DFT results

Compound & System & Theory & Remark & Result \\
\hline
CH3C(CH2)CH3 adsorbed on Al-terminated Ni2Al3(10-11) & - & rev-vdW-DF2 & - & ZPE change on adsorption -0.01 eV; net QTAIM charge on the adsorbate -1.36 e; ΔΦ upon adsorption (1 adsorbate per 1.21 nm²) 0.15 eV; wavenumber of the stiffest harmonic adsorbate mode 2955 cm-1 \\
Al(CH$_3$CH(CH$_2$)CH$_3$)2F* on Al-terminated NiAl(100) & - & rev-vdW-DF2 & some starts fell apart, so it may be short-lived & ZPE change on adsorption -0.08 eV; net QTAIM charge on the adsorbate -0.59 e; ΔΦ upon adsorption (1 adsorbate per 1.49 nm²) -0.26 eV; wavenumber of the stiffest harmonic adsorbate mode 2993 cm-1 \\
adsorbed CH$_3$C(CH$_2$)CH$_3$ on θ-CuAl$_2$(101) with mixed Al/Cu termination & - & rev-vdW-DF2 & - & ZPE change on adsorption 0.01 eV; net QTAIM charge on the adsorbate -0.06 e; ΔΦ upon adsorption (1 adsorbate per 1.41 nm²) -0.59 eV; wavenumber of the stiffest harmonic adsorbate mode 3110 cm-1 \\
SiF$_3$CH$_3$ on Si-terminated ZrSi$_2$(021) (cell axes c < a < b) & - & rev-vdW-DF2 & - & ZPE change on adsorption 0.01 eV; net QTAIM charge on the adsorbate -0.07 e; ΔΦ upon adsorption (1 adsorbate per 0.92 nm²) -0.01 eV; wavenumber of the stiffest harmonic adsorbate mode 3037 cm-1 \\
AlH2(N(CH3)2) adsorbed on Al/Cu-terminated η2-CuAl(001) (axes b < c < a) & - & rev-vdW-DF2 & - & ZPE change on adsorption 0.07 eV; net QTAIM charge on the adsorbate -0.53 e; ΔΦ upon adsorption (1 adsorbate per 1.23 nm²) -0.17 eV; wavenumber of the stiffest harmonic adsorbate mode 3011 cm-1 \\
CH$_2$CH$_2$CH$_2$CH$_2$CH$_2$CH$_2$CHCH ring adsorbed on Rh(100) & - & rev-vdW-DF2 & - & ZPE change on adsorption -0.07 eV; net QTAIM charge on the adsorbate -0.10 e; ΔΦ upon adsorption (1 adsorbate per 1.16 nm²) -0.87 eV; wavenumber of the stiffest harmonic adsorbate mode 2973 cm-1 \\
SiI$_2$ on the Mo/Si-terminated (110) surface of tetragonal MoSi$_2$ & - & rev-vdW-DF2 & some starts fell apart, so it may be short-lived & ZPE change on adsorption 0.02 eV; net QTAIM charge on the adsorbate -0.36 e; ΔΦ upon adsorption (1 adsorbate per 1.25 nm²) 0.19 eV; wavenumber of the stiffest harmonic adsorbate mode 297 cm-1 \\
Ru(acac)2(CO)2 adsorbed on Ru(10-15) & acac: acetylacetonate & rev-vdW-DF2 & some starts fell apart, so it may be short-lived & ZPE change on adsorption -0.09 eV; net QTAIM charge on the adsorbate -1.27 e; ΔΦ upon adsorption (1 adsorbate per 1.69 nm²) -0.58 eV \\
Ti(N(CH3)2)4 adsorbed on Si/Ti-terminated Ti5Si3(0001) & - & rev-vdW-DF2 & - & ZPE change on adsorption 0.15 eV; ΔΦ upon adsorption (1 adsorbate per 1.44 nm²) -0.95 eV; wavenumber of the stiffest harmonic adsorbate mode 3081 cm-1 \\